{"formula": "TiTa2Mo3", "sg": "P4/mmm", "xc": "r2SCAN meta-GGA", "Fermi-level density of states g(EF) in the presence of SOC [per eV per atom]": 1.08}
{"formula": "Pd₂SnTe", "sg": "P-6m2, #187", "xc": "r2SCAN meta-GGA", "σ_abs/V for a small spherical nanoparticle in water at λ = 400–700 nm [μm²/μm³]": 19, "σ_abs/V for a small spherical nanoparticle in water at λ = 700–1350 nm [μm²/μm³]": 4.1}
{"formula": "Cu₂TcI₆", "sg": "R-3, #148", "xc": "r2SCAN+rVV10", "energy above the hull (EAH) [meV atom⁻¹]": 27, "cohesive energy per atom [eV per atom]": 2.81, "ρ [g/cm³]": 5.74, "ΔEf with SOC [eV per atom]": -0.172}
{"formula": "BaIrGa₃", "sg": "P-1, #2", "xc": "r2SCAN meta-GGA", "average Bader charge of Ba [e]": 1.26, "average Bader charge of Ir [e]": -1.42, "average Bader charge of Ga [e]": 0.06}
{"formula": "Ag2TeS", "sg": "Cmc21", "xc": "r2SCAN+rVV10", "B0 [GPa]": 50}
{"formula": "Bi₅Nb₂O₁₂", "sg": "C2/m, #12", "xc": "r2SCAN meta-GGA", "magnitude of ms(Nb) with SOC [μ_B]": 0.19}
{"formula": "ErRh₃Si₂", "sg": "Imma, #74", "xc": "r2SCAN meta-GGA", "Drude plasma energy ħΩ_p [eV]": 2.58, "rms Fermi velocity ⟨v_F²⟩^(1/2) [×10⁵ m/s]": 5.22, "ρλ [×10⁻¹⁶ Ω m²]": 41.7, "minimum unscreened plasma frequency [eV]": 1.69, "largest intraband plasma frequency [eV]": 3.73, "resistivity–mean free path product along the best axis [×10⁻¹⁶ Ω m²]": 23.1}
{"formula": "Cs₃Ge₉(NH₃)₂", "sg": "P2₁/c, #14", "xc": "r2SCAN meta-GGA", "n(N 2p) per atom summed over filled states": 4.4, "occupied N 2p band center relative to the valence band maximum [eV]": -6.29, "n(H 1s) per atom summed over filled states": 0.5, "occupied H 1s band center relative to the valence band maximum [eV]": -8.10}